{"formula": "PdBiTe", "sg": "#198", "case": "DFT-r2SCAN optimised crystal structure", "xc": "r²SCAN + Boltzmann transport with a constant mean free path", "remark": "not checked against measurements; without dispersion, so weakly bound layers or chains may lie too far apart", "orbital MR (B ⊥ I, Bλ = 100 T nm, three-axis average) [%]": 1.8, "orbital MR (B ⊥ I, Bλ = 1000 T nm, three-axis average) [%]": 62, "orbital Δρ/ρ (B ∥ I, three-axis average, Bℓ = 100 T nm) [%]": 1.0, "orbital Δρ/ρ (B ∥ I, three-axis average, Bℓ = 1000 T nm) [%]": 32}
{"formula": "aqueous [Fe(C2H2O2S)(H2O)4]⁺", "case": "octahedral, sextet, ligand bound by 1 carboxyl O and 1 thiol S; ligand, in any protonation state: thioglycolate", "xc": "B3LYP-D4/C-PCM with no outer waters", "remark": "a ligand is largely a radical, so the oxidation state is only formal", "d(Fe–O_carboxyl) [Å]": 1.981, "bond length from Fe to the ligand's thiol S [Å]": 2.297, "r_min(Fe–O_water) [Å]": 2.122, "longest Fe–water bond distance [Å]": 2.179}
{"formula": "Si (silicon)", "sg": "#227", "case": "(111)[-1-12] shear loading, all other σij = 0", "xc": "DFT (r2SCAN)", "interatomic distance of the Si-Si neighbours stretched most by the load at 17.5% strain in shear [Å]": 2.393, "interatomic distance of the Si-Si neighbours stretched most by the load at 21% strain in shear [Å]": 2.410}
{"formula": "amorphous SiO2 with a methylated surface, used as a model of SiOCH, having 2.8 Si-CH3 and 1.4 OH per square nanometer", "case": "bis(cyclopentadienyl)cobalt adsorbed on a full inhibitor layer of acetic acid (bound by AcOH + OH* → C2H3O2* + H2O; 0.7 per nm²), slab cell with a surface area of 1.45 nm²", "xc": "transition-state theory on HSE06-D3(BJ)//r²SCAN+rVV10", "remark": "not checked against measurements; one patch of a glass that a learned potential made; the slab may have a lower form; with estimated vibrations", "Arrhenius E_des for intact molecular desorption at 250 °C [eV]": 0.51, "base-10 logarithm of the rate constant for desorption of the intact molecule in s⁻¹ at 150 °C": 10.0, "base-10 logarithm of the rate constant for desorption of the intact molecule in s⁻¹ at 250 °C": 11.2, "base-10 logarithm of the rate constant for desorption of the intact molecule in s⁻¹ at 350 °C": 12.0}
{"formula": "gas-phase abstraction Co(tmeda)Cl2 + SiH3 → Co(tmeda)Cl + SiH3Cl", "case": "tmeda: tetramethylethylenediamine", "xc": "ωB97M-V//ωB97X-D3(BJ)", "remark": "this method missed its lab check on activation energies; the saddle lies below the separated products", "activation enthalpy at 298 K relative to the separated reactants on the triplet surface [kJ mol⁻¹]": -68.8}
{"formula": "transition state in the aqueous cleavage of the Al-N bond of [Al(OH)3-NH2]⁻ (a cluster model of AlN in an alkali) by water", "case": "3 further explicit waters, in pure water, hydrolysis; at this point: Al-N breaks", "xc": "B3LYP-D4/C-PCM", "interatomic distance r(Al-N) for the bond to the departing group [Å]": 2.785, "modulus of the imaginary frequency ωi [cm⁻¹]": 95}
{"formula": "InGaZnO4", "sg": "P2/m", "case": "Ag on Ga's site, with its cations ordered, in its lowest form at each charge", "xc": "DD-r²SCAN", "remark": "the supercell may bias an open shell's anisotropy; not checked against measurements", "dΔE_f/dε for (001) in-plane biaxial strain (positive in tension), q = -1, εF = 0 at the VBM [meV/%]": -201, "strain coefficient of the formation energy for uniaxial stress along [100], tension positive, charge state q = -1, EF = VBM [meV/%]": -34}
{"formula": "Ag_Ti substitutional defect in amorphous Ti47N33O20", "case": "avg. over sites", "xc": "DFT (r2SCAN)", "remark": "not checked against measurements; a learned potential made the glass", "substitutional energy with respect to bulk silver and bulk titanium [eV]": 4.67}
{"formula": "single Al adatom at a densely packed step edge of Mo(110)", "xc": "transition-state theory on RPBE with r²SCAN+rVV10's prefactor", "remark": "the same calculation in r2SCAN+rVV10 missed its lab check on barriers", "k_terrace per path for hopping (T = 25 °C) [s⁻¹]": 92000, "k_terrace per path for hopping (T = 100 °C) [s⁻¹]": 3.2e+06, "k_terrace per path for hopping (T = 250 °C) [s⁻¹]": 1.8e+08, "k_terrace per path for hopping (T = 400 °C) [s⁻¹]": 1.7e+09}
{"formula": "AuAl2 (purple plague)", "sg": "#225", "case": "Al monovacancy", "xc": "DFT (PBEsol)", "remark": "the same calculation in r2SCAN missed its lab check on diffusion in compounds", "migration energy barrier [eV]": 0.99, "Q (formation plus migration), stoichiometric crystal at 300 °C [eV]": 2.60}
{"formula": "wurtzite AlN with Zn on 8.33% of the cation sites and Ti on 8.33% of the cation sites", "case": "(0001) film at 0% biaxial strain, one quasi-random Al40Zn4Ti4N48 cell, single domain", "xc": "r²SCAN+rVV10", "e33 (clamped-ion) [C/m2]": -0.56, "e33^int [C/m2]": 2.30, "C33 (clamped-ion) [GPa]": 446}
{"formula": "Al3Sc", "sg": "Pm-3m", "case": "Fe on Al's site", "xc": "RPBE on r²SCAN geometries", "remark": "not checked against measurements", "solution energy of Fe relative to bulk Fe and bulk Al [eV]": 0.32}
{"formula": "MeCHO adsorbed on amorphous Si2N2O with 1.7 NH2, 3.4 OH and 3.4 NH per nm²", "case": "coverage 0.85 per nm², reacted: C2H6NO (with NH2 from the surface, on Si)", "xc": "RPBE-D3//r²SCAN+rVV10", "remark": "not checked against measurements; one small patch, and a learned potential made the glass; the surface is metastable, as it has a lower form; other products may be lower", "reactive adsorption energy E_ads vs. gas-phase adsorbate (more negative = stronger binding) [eV]": -0.97}
{"formula": "bare NiAl(110)", "case": "N atom (in C6H18N3Si; bonded to 2 C and Si) of reacted SiH(NMe2)3 (split into C6H18N3Si (on Al and Ni) and H (on Ni)), coverage 1.08 per nm²", "xc": "RPBE ΔSCF on r²SCAN+rVV10 geometries", "remark": "its lab check passed, but had no case like this; other products may be lower; the hole is probably overscreened in this small cell", "N 1s binding energy (referenced to the Fermi level, calibrated to one measured line) [eV]": 398.83}
{"formula": "gas-phase dissociative ionization e⁻ + SiCl2(NCMe) → SiCl(NCMe)⁺ + Cl + 2 e⁻", "case": "NCMe: acetonitrile", "xc": "r²SCAN-D4//ωB97X-D3(BJ)", "remark": "not checked against measurements", "minimum energy thermochemically required for the reaction at 0 K [eV]": 10.24}
{"formula": "the gas-phase dissociative electron attachment e⁻ + HfCl3(NH2) → HfCl3⁻ + NH2", "xc": "CCSD(T)//ωB97X-D3(BJ)", "remark": "not checked against measurements", "minimum energy thermochemically required for the reaction at 0 K [eV]": 3.18}
{"formula": "an O vacancy with added N near the interface of amorphous Al2O3 on bixbyite In2O3(001)", "case": "1.2 Å into the amorphous Al2O3 from interface 1", "xc": "hybrid DFT (HSE06)", "remark": "one site in one model; a lower structure may be missing; not checked against measurements", "reaction energy ΔE for passivation with a reservoir of N2 molecules and the Fermi level in the middle of the bixbyite In2O3 band gap (exothermic if ΔE < 0) [eV]": 3.41, "passivation reaction energy (negative if exothermic) from NH3, releasing 3/2 H2 (Fermi level at mid-gap of bixbyite In2O3) [eV]": 4.52}
{"formula": "cyclo[C(CCH)CHCHCHCH]* → cyclo[C(CCH)CCHCHCH]* + H* on Al/Ir-terminated IrAl(110)", "xc": "rev-vdW-DF2", "remark": "this method missed its lab check", "transition-state energy relative to the adsorbed reactant [eV]": 0.55}
{"formula": "CH2NH(ads) → CHNH(ads) + H(ads) on Al-terminated RuAl(100)", "xc": "rev-vdW-DF2", "remark": "this method missed its lab check", "transition-state energy relative to the adsorbed reactant [eV]": 0.62, "ETS relative to the gas-phase reactant [eV]": -1.13}
{"formula": "gas-phase reaction GeMe2(NH2)2 → GeMe2(NH2) + NH2", "xc": "PBE0-D3(BJ)", "remark": "not checked against measurements", "bond dissociation enthalpy at 298 K [kJ mol⁻¹]": 352.1, "entropy of reaction, ΔS_rxn (T = 298 K, P = 1 bar) [J/(mol K)]": 168}
{"formula": "HfZrO4 (HZO)", "sg": "#7", "case": "Zr monovacancy neighboring a H interstitial, polar orthorhombic phase, Hf and Zr in alternate (001) planes, charge -1, C1 symmetry, local vibrational mode: the 3rd highest of 3, mainly a stretch of O-O", "xc": "DFT (r2SCAN)", "fraction of the mode's kinetic energy localized on the defect's O atom": 0.53, "fraction of the mode's kinetic energy on one O atom 1.48 Å from the defect O atom": 0.47}
{"formula": "gas-phase reaction AlMe2(NiPr2) → AlMe2 + NiPr2", "xc": "a collision-limit estimate on PBE0-D3(BJ)", "remark": "not checked against measurements", "log10(k∞,max/s⁻¹) at 200 °C": -20.4, "log10(k∞,max/s⁻¹) at 300 °C": -13.4, "log10(k∞,max/s⁻¹) at 400 °C": -8.5}
{"formula": "bare Cu(111) surface", "case": "reaction nPrCOOH → C4H7O2* + H* (by O-H scission; nPrCOOH = butanoic acid), slab cell with a surface area of 0.88 nm²", "xc": "optB88-vdW//r²SCAN+rVV10", "remark": "not checked against measurements", "E(adsorbed products) − E(separated reactants), with the surface annealed [eV]": -0.94}
{"formula": "6-cation-layer rutile (P42/mnm) GeO2(101) slab in vacuum", "case": "bare slab subjected to a biaxial strain of -2%", "xc": "LDA on r²SCAN+rVV10 geometries", "remark": "not checked against measurements", "surface energy per unit area (mean of both faces, relative to the equally strained crystal) [J/m2]": 1.88, "energy relative to the bulk rutile (P42/mnm) phase without strain [meV per cation]": 451.6, "energy of the equally strained crystal that it was cut from relative to the bulk rutile (P42/mnm) phase without strain [meV per cation]": 16.7, "magnitude of the vacuum-level step across the film [eV]": 0.00}